PBEsol on HSE06 geometries run on diamond cubic Si (Fd-3m), Sb on Si's site next to interstitial C, charge +2, spin 1/2, about Cs symmetry, nucleus: Sb with 4 Si at 2.57 to 2.68 Å, part of the defect, 3.86 Å from the atom with the most spin (remark: another electronic state than HSE06's) finished: quadrupole coupling eQVzz/h of ¹²¹Sb = -42.0 MHz, net spin on the atom (in its Voronoi cell) = 0.001 electrons